DFT results

- NaRhSe₂ (space group No. 166), chromium substitutional on rhodium (CrRh), site fraction 1/7: DFT-PBEsol net spin moment of the cell 3 μB, largest spin moment on one atom 2.717 μB
- F₅ScSn (space group No. 15), neutral scandium interstitial (Scᵢ), 28-atom supercell: MS1 net spin moment of the cell 1 μB, largest spin moment on one atom 0.276 μB